SiO2 glass with six Si atoms per OH group (represented by Si36O75H6), one Cl2 molecule, at one cell's bottleneck, in a ring of 11 Si and 11 O atoms, centred 2.07 Å from the nearest atom of the undisturbed glass, closest contact Cl to O 2.68 Å by PBE0-D3(BJ) on r²SCAN+rVV10 geometries (remark: not checked against measurements; the glass is a bond-switching model; counted from a lower form of the glass; a lower path may be missing) -> Ea for permeation (highest transition state on the easiest route through the glass vs. the free gas) 2.06 eV, activation energy for diffusion, from the most stable site to the top of the easiest path through the glass 2.33 eV
SiH3CH3 adsorbed on Ru/Si-terminated CsCl-type RuSi(110) precovered with 6.2 CO per nm², 0.97 nm² cell by RPBE//rev-vdW-DF2 (remark: the same calculation in rev-vdW-DF2 missed its lab check on clean surfaces; it may split as it lands) -> E_ads (negative if bound) 0.09 eV, shift in adsorption energy vs. the clean surface (positive if weaker) 0.97 eV
α-AlF3(01-12) at its sixfold-coordinated site, ligand transfer F* + HI → I* + HF, which hands I to a top Al atom (originally bonded to 6 F), 1.92 nm² cell by ωB97M-V//r²SCAN+rVV10 (remark: not checked against measurements) -> energy of adsorption before the reaction step (negative if bound) -0.80 eV, ΔE (separated reactants → separated products) 0.45 eV, final-state energy before desorption, relative to the separated reactants -1.02 eV, desorption energy of the volatile product 1.47 eV
polar orthorhombic (Pca21) ZrO2 with La on 6.25% of the cation sites and Ta on 6.25% of the cation sites, (001) film at 0% biaxial strain, one quasi-random Zr28La2Ta2O64 cell, uniform polarization reversal with the polar and spacer layers swapping roles by r²SCAN+rVV10 (remark: not checked against measurements) -> switching barrier Eb 27.8 meV per formula unit, relative energy of the reversed state (initial state = 0, dopants not redistributed) -4.0 meV per formula unit, ½ΔP on switching, c-axis component 51.4 μC/cm2
Cl-terminated Si(100)-(2×1) (one Cl per dimer atom), surface Si atom (bonded to 3 Si, and to N of the adsorbate; 1.7 Å below the adsorbate-free surface's top heavy atom) beside reacted Al(NMe2)3 (turned into C6H18AlClN3 (with Cl from the slab, on Si)), coverage 0.85 per nm² by r²SCAN on r²SCAN+rVV10 geometries (remark: other products may be lower) -> Si Bader charge (ground state) 0.73 e
Ni(dmap)2 adsorbed on Al/Ni-terminated NiAl(110) precovered with 11.0 H per nm², 1.64 nm² cell, dmap: 1-dimethylamino-2-propoxide by rev-vdW-DF2 (remark: this method missed its lab check on clean surfaces) -> E_ads (negative if bound) -1.96 eV, shift in adsorption energy vs. the clean surface (positive if weaker) 0.07 eV
wurtzite GaN (P6_3mc, no. 186), aluminum-on-gallium substitution next to a lithium-on-gallium substitution, charge -1, spin 1/2, about C1 symmetry, nucleus: N with 4 Ga at 1.95 to 1.96 Å, 2.99 Å from the atom with the most spin, the higher in isotropic coupling's size of 2 such by HSE06 -> smallest-magnitude principal value of the ¹⁴N hyperfine tensor 1.79 MHz, intermediate-magnitude principal value of the ¹⁴N hyperfine tensor 1.82 MHz, A(¹⁴N) principal value (largest in magnitude) 9.11 MHz, core-polarization correction to the ¹⁴N Fermi-contact hyperfine coupling -2.32 MHz
NbB2 (P6/mmm, no. 191), iridium-on-niobium substitution by r2SCAN (remark: not checked against measurements; the ideal crystal is unstable in this method) -> solution energy of Ir relative to bulk Ir and bulk Nb 3.51 eV
ZnO (P6_3mc, no. 186), wurtzite structure, in uniaxial strain normal to (0001), lateral lattice held by r2SCAN -> volumetric strain at a tensile strain of 1.2% 1.2 %, volumetric strain at a tensile strain of 3% 3.0 %, volumetric strain at a tensile strain of 6% 6.0 %, volumetric strain at a tensile strain of 9% 9.0 %, volumetric strain at a tensile strain of 12% 12.0 %, volumetric strain at a tensile strain of 13.5% 13.5 %
HI adsorbed on Ru(0001) precovered with 2.5 acac per nm², 1.59 nm² cell, acac: acetylacetonate by RPBE//rev-vdW-DF2 (remark: the same calculation in rev-vdW-DF2 missed its lab check on clean surfaces; an adsorbed state may be short-lived; only a state on top of the layer, and a chemisorbed one may have been missed) -> E_ads (negative if bound) -0.10 eV
amorphous Ga-Zn oxide (Ga:Zn = 5:1), O atom (bonded to 2 Ga and 1 Zn; 3.03 Å from the defect) at interstitial H (charge -1; as H on metal; nearest metals Zn at 1.7 Å, Ga at 1.7 Å, Zn at 2.8 Å, Ga at 3.1 Å and Ga at 3.1 Å) by LAK on r²SCAN geometries (remark: such values missed their lab check; a learned potential made the glass; usually not the lowest form at this charge; the sign means little, as η is near 1) -> C_Q(¹⁷O) -4.76 MHz
bare iridium (111) substrate, band of the bend of OH bonded to two Ir (2 modes per cell) at the reacting site before the step OH* → O* + H* (earlier: OH is adsorbed alone), 1.0 nm² cell by r²SCAN+rVV10 (remark: not checked against measurements) -> infrared intensity per cell for polarization perpendicular to the surface 60 km/mol